{"formula": "reaction Mo(PhMe)2(g) + 14 HCOOH(g) → Mo(s) + 28 CO(g) + 22 H2(g)", "xc": "optB88-vdW//rev-vdW-DF2", "remark": "this method missed its lab check, putting depositions too far uphill", "ΔE_rxn (electronic) [eV]": 31.96, "reaction free energy at 200 °C with each gas at 1 bar [eV]": 2.80, "reaction free energy at 300 °C with each gas at 1 bar [eV]": -2.07, "reaction free energy at 400 °C with each gas at 1 bar [eV]": -6.97}
{"formula": "reaction Ru(acac)2(CO)2(g) + 3/2 [Al(N(CH3)2)3]2(g) → RuAl(s) + 2 Al(N(CH3)2)2(acac)(g) + 5 CH3NCH2(g) + 2 CO(g) + 5/2 H2(g)", "case": "acac: acetylacetonate", "xc": "rev-vdW-DF2", "remark": "this method missed its lab check, putting depositions too far uphill", "ΔE_rxn (electronic) [eV]": 6.90, "reaction free energy at 200 °C with each gas at 1 bar [eV]": -1.09, "reaction free energy at 300 °C with each gas at 1 bar [eV]": -2.52, "reaction free energy at 400 °C with each gas at 1 bar [eV]": -3.95}
{"formula": "the reaction Ru(acac)3(g) + 9 O2(g) → Ru(s) + 9 CO2(g) + 6 CO(g) + 21/2 H2(g)", "case": "acac: acetylacetonate", "xc": "RPBE//rev-vdW-DF2", "remark": "this method missed its lab check, putting depositions too far uphill", "ΔE_rxn (electronic) [eV]": -27.98, "reaction free energy at 200 °C with each gas at 1 bar [eV]": -39.99, "reaction free energy at 300 °C with each gas at 1 bar [eV]": -42.02, "reaction free energy at 400 °C with each gas at 1 bar [eV]": -44.08}
{"formula": "reaction Co(CO)3(NO)(g) + 2 SiH4(g) → CoSi2(s) + 3 CO(g) + 4 H2(g) + NO(g)", "xc": "rev-vdW-DF2", "remark": "this method missed its lab check, putting depositions too far uphill", "ΔE_rxn (electronic) [eV]": 2.07, "reaction free energy at 200 °C with each gas at 1 bar [eV]": -1.14, "reaction free energy at 300 °C with each gas at 1 bar [eV]": -1.75, "reaction free energy at 400 °C with each gas at 1 bar [eV]": -2.35}
{"formula": "reaction Pt(MeCp)(CH3)3(g) + 2 SiH3Cl(g) → PtSi(s) + cyclo[C(CH2)CHCHCHCH](g) + SiCl2(g) + 3/2 C2H4(g) + 5 H2(g)", "xc": "RPBE//rev-vdW-DF2", "remark": "this method missed its lab check, putting depositions too far uphill", "ΔE_rxn (electronic) [eV]": 1.33, "reaction free energy at 200 °C with each gas at 1 bar [eV]": -2.53, "reaction free energy at 300 °C with each gas at 1 bar [eV]": -3.20, "reaction free energy at 400 °C with each gas at 1 bar [eV]": -3.88}
{"formula": "reaction 3 Ir(CH2CHCH2)(CO)3(g) + SiHCl3(g) + 5/2 H2(g) → Ir3Si(s) + 3 CH3CHCH2(g) + 9 CO(g) + 3 HCl(g)", "xc": "r2SCAN+rVV10//rev-vdW-DF2", "remark": "this method missed its lab check, putting depositions too far uphill", "ΔE_rxn (electronic) [eV]": 5.23, "reaction free energy at 200 °C with each gas at 1 bar [eV]": -1.00, "reaction free energy at 300 °C with each gas at 1 bar [eV]": -2.24, "reaction free energy at 400 °C with each gas at 1 bar [eV]": -3.45}
{"formula": "reaction Rh(acac)3(g) + 9 (CH3)2NNH2(g) → Rh(s) + 9 CH3NCH2(g) + 9 HCN(g) + 6 CO(g) + 39/2 H2(g)", "case": "acac: acetylacetonate", "xc": "r2SCAN+rVV10//rev-vdW-DF2", "remark": "this method missed its lab check, putting depositions too far uphill", "ΔE_rxn (electronic) [eV]": 29.71, "reaction free energy at 200 °C with each gas at 1 bar [eV]": 0.67, "reaction free energy at 300 °C with each gas at 1 bar [eV]": -4.17, "reaction free energy at 400 °C with each gas at 1 bar [eV]": -9.06}
{"formula": "IrF6 (g) + 3 CH3CH2OH (g) = Ir (s) + 3 CH3CHO (g) + 6 HF (g)", "xc": "RPBE//rev-vdW-DF2", "remark": "this method missed its lab check, putting depositions too far uphill", "ΔE_rxn (electronic) [eV]": -3.64, "reaction free energy at 200 °C with each gas at 1 bar [eV]": -7.58, "reaction free energy at 300 °C with each gas at 1 bar [eV]": -8.31, "reaction free energy at 400 °C with each gas at 1 bar [eV]": -9.04}
{"formula": "reaction 2 Mo(s) + B2H6(g) → 2 MoB(s) + 3 H2(g)", "xc": "optB88-vdW//rev-vdW-DF2", "remark": "not checked against measurements", "ΔE_rxn (electronic) [eV]": -1.77, "reaction free energy at 200 °C with each gas at 1 bar [eV]": -3.10, "reaction free energy at 300 °C with each gas at 1 bar [eV]": -3.30, "reaction free energy at 400 °C with each gas at 1 bar [eV]": -3.51}
{"formula": "reaction 3 RhCl(PF3)2(g) + 11/6 Si3H8(g) → Rh3Si4(s) + 6 PF3(g) + 3/2 SiCl2(g) + 22/3 H2(g)", "xc": "rev-vdW-DF2", "remark": "this method missed its lab check, putting depositions too far uphill", "ΔE_rxn (electronic) [eV]": -6.58, "reaction free energy at 200 °C with each gas at 1 bar [eV]": -12.89, "reaction free energy at 300 °C with each gas at 1 bar [eV]": -14.05, "reaction free energy at 400 °C with each gas at 1 bar [eV]": -15.20}
{"formula": "reaction Ni(iPr-amd)2(g) + SiH3N(CH3)2(g) → NiSi(s) + 2 CH3CH(CH3)NCHCH3(g) + 2/3 CH2CCH2(g) + CH3NCH2(g) + 2 CH3CN(g) + 11/3 H2(g)", "case": "iPr-amd: N,N'-diisopropylacetamidinate", "xc": "r2SCAN+rVV10//rev-vdW-DF2", "remark": "this method missed its lab check, putting depositions too far uphill", "ΔE_rxn (electronic) [eV]": 5.03, "reaction free energy at 200 °C with each gas at 1 bar [eV]": -1.27, "reaction free energy at 300 °C with each gas at 1 bar [eV]": -2.37, "reaction free energy at 400 °C with each gas at 1 bar [eV]": -3.48}
{"formula": "reaction 3 MoH2Cp2(g) + 4/3 SiH3Cl(g) → Mo3Si(s) + 1/3 SiCl4(g) + 6 CpH(g) + 2 H2(g)", "xc": "r2SCAN+rVV10//rev-vdW-DF2", "remark": "this method missed its lab check, putting depositions too far uphill", "ΔE_rxn (electronic) [eV]": -0.55, "reaction free energy at 200 °C with each gas at 1 bar [eV]": -3.37, "reaction free energy at 300 °C with each gas at 1 bar [eV]": -3.98, "reaction free energy at 400 °C with each gas at 1 bar [eV]": -4.58}